{"formula": "RuOF4* → RuF4* + O* on Ru(0001) precovered with 5.9 CH3/nm²", "case": "slab cell with a surface area of 1.02 nm²", "xc": "harmonic transition-state theory on r2SCAN+rVV10//rev-vdW-DF2", "remark": "the same calculation in rev-vdW-DF2 missed its lab check on clean surfaces' barriers; any barrier to entering the layer is left out; may be too fast, as any rise to the separated fragments isn't counted", "log10(sr) at 300 °C, with sr the reactive sticking coefficient without blocking by the layer": 0.0}